HfMoN (space group P3m1) was studied in GGA-PBE (remark: doubtful: it includes the strain energy of another functional's geometry), where its ΔH_f equals -0.7 eV per atom.
tetragonal WMoC (space group I-4m2) was studied in SevenNet-l3i5 (machine-learned potential), where its ΔH_f equals 0.0 eV per atom.
tetragonal LiBeSb (space group P4/nmm) was studied in PET-OMAD-S (machine-learned potential), where its ΔH_f equals -0.2 eV per atom.
Within r²SCAN, tetragonal ordered PtGe0.5Si0.5 (space group P4/mmm) is found to have a ΔH_f of -0.2 eV per atom.
Within r²SCAN+rVV10, orthorhombic boron nitride (BN) (space group Fmm2) (remark: doubtful: it includes the strain energy of another functional's geometry) is found to have a ΔH_f of -1.5 eV per atom. In the lab, BN (phase not stated) shows a formation enthalpy of -252 kJ/mol (298 K).
cubic Ge2Si (space group Fm-3m) was studied in r²SCAN, where its ΔH_f equals 0.6 eV per atom.
3R-copper scandium oxide was studied in r²SCAN, where its ΔH_f equals -2.6 eV per atom.
hexagonal Sc2Al (space group P6_3/mmc) was studied in PET-OMAD-S (machine-learned potential), where its ΔH_f equals -0.4 eV per atom.
Within GGA-PBEsol, LiTlSe2 (space group I-42d) is found to have a ΔH_f of -0.6 eV per atom.
inverse perovskite Ca3NTl was studied in vdW-DF-cx, where its ΔH_f equals -0.9 eV per atom.
trigonal NiGa2 (space group P-3m1) was studied in MACE-MPA-0 (machine-learned potential), where its ΔH_f equals -0.2 eV per atom.
Within PET-OMAD-S (machine-learned potential), cubic PtCu2Al (space group Fm-3m) is found to have a ΔH_f of -0.4 eV per atom.
ScYAl2N4 (space group P4mm) was studied in LDA (remark: doubtful: it includes the strain energy of another functional's geometry), where its ΔH_f equals -1.9 eV per atom.
Within GGA-PBEsol, trigonal PdAuGaSb (space group P3m1) is found to have a ΔH_f of -0.3 eV per atom.
Within LDA, trigonal PbAg2S2 (space group P-3m1) (remark: doubtful: it includes the strain energy of another functional's geometry) is found to have a ΔH_f of -0.3 eV per atom.
trigonal Pt2Cu3 (space group P-3m1) was studied in r²SCAN, where its ΔH_f equals 0.1 eV per atom.
tetragonal GaB2As2Sb (space group I-4m2) was studied in PET-OMat-S (machine-learned potential), where its ΔH_f equals 0.1 eV per atom.
Within r²SCAN, trigonal HfTaC2 (space group P-3m1) is found to have a ΔH_f of -0.5 eV per atom.
Within r²SCAN, TaNbSi (space group P3m1) is found to have a ΔH_f of 0.0 eV per atom.
Within GGA-PBEsol, tetragonal LiBePS4 (space group I-4) is found to have a ΔH_f of -0.8 eV per atom.
Sn4SbAs3 (space group Pm-3m) was studied in SCAN (remark: doubtful: it includes the strain energy of another functional's geometry), where its ΔH_f equals 0.0 eV per atom.
In2GaSb3 (space group I-4m2) was studied in PET-OMAD-S (machine-learned potential), where its ΔH_f equals -0.1 eV per atom.
Within GGA-PBEsol, tetragonal W2RhAl5 (space group P4/mmm) is found to have a ΔH_f of -0.1 eV per atom.
rhombohedral VNbCP (space group R3m) was studied in MACE-MPA-0 (machine-learned potential), where its ΔH_f equals -0.6 eV per atom.